DFT results

Within HSE06+BSE, RbLiO in F-43m is found to have a binding energy of the lowest Q = 0 exciton of 0.711 eV, an optical gap (lowest bright exciton) of 2.891 eV, a strong optical absorption onset E_onset at 10 μm⁻¹ of 2.720 eV, a 589 nm reflectivity of 13.71 % and a real part of the complex refractive index at 589 nm of 2.176.